compound, system, theory, remark, result
Cu substituting for Si at the coincidence interface of tetragonal MoSi2(110) with Si-terminated 3C-SiC(111), "substituting on the most compressed Si site, one solute atom per 0.71 nm², matched at 4:9 surface cells, rotated by 0.1°, SiC strained by -2% and -2.3%", DFT (r2SCAN), "not checked against measurements; an idealized interface, with no sites tried inside the SiC", segregation energy from a substitutional site in bulk MoSi2 (negative if bound) 0.88 eV
Cu substituting for Mo at the coincidence interface of tetragonal MoSi2(110) with O-terminated α-quartz SiO2(0001), "one solute atom per 1.59 nm², matched at 9:7 surface cells, rotated by 19°, SiO2 strained by 4.4% and 4%", RPBE, "not checked against measurements; an idealized interface, with no sites tried inside the SiO2; the partner has distorted", segregation energy from a substitutional site in bulk MoSi2 (negative if bound) (most stable site) -3.02 eV
substitutional Al on Si sites at the (114)[1-10] symmetric tilt grain boundary of C11b-MoSi2, "solute swapped for a Si atom 1.6 Å from the plane of the boundary, one per 0.81 nm² of boundary area", DFT (r2SCAN), not checked against measurements, segregation energy from a substitutional site in bulk MoSi2 (negative if bound) 0.06 eV
Si-for-Mo substitution at the CSL interface of tetragonal MoSi2(110) and WC-type TaN(0001) (N-terminated), "most open Mo site, antisite substitution, antisite density 1 per 0.71 nm², matching ratio 4:9 surface cells, θ = 0.1°, TaN strain of 2.8% and 2.5%", DFT (r2SCAN), "not checked against measurements; an idealized interface, with no sites tried inside the TaN", segregation energy from a substitutional site in bulk MoSi2 (negative if bound) -3.75 eV